First-principles data

compound  space group  functional  L* (CIELAB colour)  redness (a*)  b*  CIELAB chroma
Nb8Ir  I4/mmm  r²SCAN  84  0.00  6  6
YNi4Au3O12  Im-3  r2SCAN+U  49  0.00  -10  10
TiCo6P4  P-6m2  r²SCAN  78  -2  3  3
FeRhPtCu  F-43m  r²SCAN  85  -2  3  4